Simulation summary

Calculations on cubic antiperovskite Sr₃SnO with AM05 (remark: without LO-TO splitting) yield an ω_max(Γ) of 242 cm^-1.
Calculations on RaSrSTe [R3m, no. 160] (+3% strain along the [0001] axis, no transverse cell relaxation) with DFT-PBEsol (remark: without LO-TO splitting) yield an ω_max(Γ) of 170 cm^-1.
With DFT-PBEsol, we obtain for ordered Cs₀.₅K₀.₅LaO₂ [P-6m2, no. 187] (remark: without LO-TO splitting) an ω_max(Γ) of 429 cm^-1.
Calculations on GaAl₅SbAs₅ [P3m1, no. 156] (-3% biaxial strain parallel to (0001)) with DFT-PBEsol (remark: without LO-TO splitting) yield an ω_max(Γ) of 396 cm^-1.